Simulation summary

Within r²SCAN, hexagonal Laves phase Ru<sub>2</sub>Sc is found to have a shear modulus of 52.0 GPa, an elastic modulus of 144 GPa, a Poisson ratio (ν) of 0.38, a density of 8.48 g cm⁻³, an inverse volume compressibility of 205 GPa and a universal anisotropy factor A<sub>U</sub> of 0.04.
CCr<sub>3</sub>Ta<sub>3</sub> in Fd-3m, #227 was studied in r²SCAN, where its shear modulus equals 153 GPa, its elastic modulus equals 387 GPa, its Poisson ratio (ν) equals 0.26, its density equals 12.6 g cm⁻³, its inverse volume compressibility equals 273 GPa and its universal anisotropy factor A<sub>U</sub> equals 0.01.